Simulation summary

Ti4AgIn in Cmmm
functional: r²SCAN
optical dielectric constant (real part, 633 nm): -0.31
imaginary part of the relative permittivity at 633 nm: 24

Zr₂Co₂Ni in Immm
functional: r²SCAN
log-log slope of magnetic moment versus volume: 4.45
bulk modulus (K): 151 GPa

Au₂InTe₄ in I4₁/amd
functional: r2SCAN+rVV10
dNN(Au–Te): 2.70 Å
dNN(In–Te): 2.86 Å

MnPd8Zn2 in C2/m
functional: r²SCAN
log-log slope of magnetic moment versus volume: 0.20
bulk modulus (K): 163 GPa

Sr₃ZnAl in Cmcm
functional: r2SCAN+rVV10
mean Bader atomic volume of strontium: 26.6 Å^3
mean Bader atomic volume of zinc: 43.4 Å^3
mean Bader atomic volume of aluminum: 49.8 Å^3

C₁₁H₁₄ClN₃O₂S in P-1
functional: r2SCAN+rVV10 shifted to the HSE06 gap
absorption threshold for vertical transitions at α = 1 μm⁻¹: 4.39 eV
calculated absorption edge offset above Eg: 0.07 eV
absorption threshold for vertical transitions at α = 10 μm⁻¹: 4.43 eV
589 nm absorption coefficient due to k-conserving transitions: 0.00 per μm
photovoltaic efficiency limit of a 0.5 μm film from direct optical transitions: 0.0 %

Pd₄Au₃Sb in I4/mmm
functional: r²SCAN
mean Bader atomic volume of palladium: 15.5 Å^3
mean Bader atomic volume of gold: 17.9 Å^3
mean Bader atomic volume of antimony: 17.2 Å^3

V3PdPt12 in P4/mmm
functional: r²SCAN
remark: metallic, and in good metals electrons carry most of the heat
Pugh's ductility index (B/G): 2.50
longitudinal elastic wave velocity (vl): 4.60 km/s
transverse sound velocity: 2.35 km/s
average elastic wave velocity vm: 2.63 km/s
Debye temperature TD: 319 K
minimum lattice thermal conductivity κ_min: 0.86 W m-1 K-1

CrSnIrO₆ in P4₂nm
functional: r2SCAN+U
Pugh's ductility index (B/G): 2.14
longitudinal elastic wave velocity (vl): 6.92 km/s
transverse sound velocity: 3.71 km/s
average elastic wave velocity vm: 4.14 km/s
Debye temperature TD: 556 K
minimum lattice thermal conductivity κ_min: 1.6 W m-1 K-1

TiVCo in Cmcm
functional: r²SCAN
interband part of Im ε(ω) at a photon energy of 0.5 eV: 52
interband part of Im ε(ω) at a photon energy of 0.75 eV: 43
interband part of Im ε(ω) at a photon energy of 1 eV: 37
interband part of Im ε(ω) at a photon energy of 1.25 eV: 37
interband part of Im ε(ω) at a photon energy of 1.5 eV: 33
interband part of Im ε(ω) at a photon energy of 2 eV: 28

Mg₂Ni₂RuZn₅ in P4/mbm
functional: r²SCAN
Ni 3d orbital occupancy per atom: 9.1
DOS-weighted average of E − EF over occupied Ni 3d states: -1.89 eV
Ru 4d orbital occupancy per atom: 7.9
DOS-weighted average of E − EF over occupied Ru 4d states: -2.15 eV
Zn 3d orbital occupancy per atom: 10
DOS-weighted average of E − EF over occupied Zn 3d states: -7.54 eV

La4Rh3Ge in Pmm2
functional: r²SCAN
σ_abs/V for a small spherical nanoparticle in water at λ = 400–700 nm: 13 μm²/μm³
σ_abs/V for a small spherical nanoparticle in water at λ = 700–1350 nm: 5.1 μm²/μm³

V₃CP in Cmcm
functional: r²SCAN
V 3d orbital occupancy per atom: 4.0
DOS-weighted average of E − EF over occupied V 3d states: -2.71 eV
C 2p orbital occupancy per atom: 3.3
DOS-weighted average of E − EF over occupied C 2p states: -4.61 eV
P 3p orbital occupancy per atom: 3.7
DOS-weighted average of E − EF over occupied P 3p states: -5.22 eV

ScHfCu₂Ge₂ in P3m1
functional: r²SCAN
450 nm reflectance: 46 %
550 nm reflectance: 51 %
633 nm reflectance: 55 %
650 nm reflectance: 55 %

NaSrTlSn in F-43m
functional: r²SCAN
Fermi-level density of states g(EF) in the presence of SOC: 0.007 per eV per atom

Mo2TeS3 in P3m1
functional: r2SCAN+rVV10
bulk modulus K: 54 GPa

Co₄GeN in C2/c
functional: r²SCAN
average Co Bader charge: 0.32 e
average Ge Bader charge: -0.01 e
average N Bader charge: -1.27 e

SmIr₂B₂ in Fddd
functional: r²SCAN
average interband ε₂ between 800 and 2500 nm: 18

La₂RhAuGa in P2₁/m
functional: r²SCAN
cell volume per atom: 24.1 Å3/atom

MgPdAuIn in F-43m
functional: r²SCAN
D(EF): 0.28 per eV per atom

Ba₇TiN₆ in Pbcn
functional: r²SCAN
energy above the convex hull: 35 meV per atom
cohesion energy: 4.28 eV atom⁻¹
mass density: 5.79 g/cm3

Ti₂CuBi₃ in P-4m2
functional: r²SCAN
average interband ε₂ between 800 and 2500 nm: 29

Ca₂Rh₅Ga₂Sn in P4/mbm
functional: r²SCAN
optical dielectric constant (real part, 633 nm): -2.5
imaginary part of the relative permittivity at 633 nm: 21

Mn₃PdO₈ in R-3m
functional: HSE
max abs(m) in Mn atomic spheres: 2.72 Bohr magnetons